Computed values

Within r²SCAN, Pd₃B (space group Pnma) is found to have a resistivity rise at 300 K of 0.38 % per K, a resistivity at 77 K of 2.3 μΩ cm, a resistivity of 8nm wire along best of three axes at 300 K of 24 μΩ cm, a current weighted mean free path at 300 K of 9.6 nm, a Drude lifetime at 300 K of 16 fs and an electronic thermal conductivity by Wiedemann Franz at 300 K of 50 W/(m K).
Mobile holes (h⁺) in Ag₆MgF₈ (space group R3̄) was studied in r2SCAN + spin-orbit coupling (remark: The undoped crystal's own electrons and holes change the coefficient by 10 μV/K or more up to 10¹⁸ per cm³ at 600 K and up to 10²⁰ at 900 K, and the second set's often at heavier doping and lower temperature too. Those values, of which some even have their sign reversed, hang on the gap, and on giving electrons and holes the same relaxation time. r2SCAN usually makes a gap too narrow. HSE06 gives these bands a gap of 2.28 eV; The holes are so heavy that they may hop rather than move in bands, which the calculation assumes), where its Seebeck coefficient at 900 K (doping 1e+18 per cm³) equals -529 μV/K, its Seebeck coefficient at 900 K (doping 1e+19 per cm³) equals -328 μV/K, its Seebeck coefficient at 900 K (doping 1e+20 per cm³) equals 485 μV/K and its Seebeck coefficient at 900 K (doping 1e+21 per cm³) equals 329 μV/K.
Sr₂LaNbN₄ (space group Pmn2₁) was studied in r²SCAN, where its vibrational free energy (50 K) equals 55 meV/atom, its vibrational free energy (100 K) equals 53 meV/atom, its vibrational free energy (200 K) equals 40 meV/atom, its vibrational free energy (298 K) equals 18 meV/atom, its vibrational free energy (600 K) equals -86 meV/atom and its vibrational free energy (1000 K) equals -281 meV/atom.
Hf₃O₃N₂ (space group Cm) was studied in r²SCAN, where its elastic constant (C46) equals -0.4 GPa.
Within r²SCAN, Sc9Al3N2 (space group P-3m1) is found to have a highest phonon frequency of 491 cm-1, a mean phonon frequency of 242 cm-1, a Debye temperature of the mean phonon frequency of 464 K, a widest phonon gap of 110 cm-1, a zero point energy of 45.0 meV/atom and an isochoric specific heat at 298 K of 0.599 J/(g K).
Within HSE06 + spin-orbit coupling, mobile holes (h⁺) in teepleite (Na₂[B(OH)₄]Cl) is found to have a Seebeck coefficient at 900 K (doping 1e+18 per cm³) of 810 μV/K, a Seebeck coefficient at 900 K (doping 1e+19 per cm³) of 612 μV/K, a Seebeck coefficient at 900 K (doping 1e+20 per cm³) of 413 μV/K and a Seebeck coefficient at 900 K (doping 1e+21 per cm³) of 213 μV/K.
Within r2SCAN+rVV10, USb₂O₆ (space group C2/m) is found to have a calculated least direct gap with spin-orbit coupling of 1.24 eV.
Within r2SCAN+U and HSE06, SrCoRhO₆ (space group P1) (remark: signs depend on the cell's orientation) is found to have a piezoelectric stress coefficient (e11) of 0.15 C/m², a piezoelectric stress coefficient (e12) of -0.25 C/m², a piezoelectric stress coefficient (e13) of -0.16 C/m², a piezoelectric stress coefficient (e14) of -0.23 C/m², a piezoelectric stress coefficient (e15) of -0.03 C/m² and a piezoelectric stress coefficient (e16) of 0.16 C/m².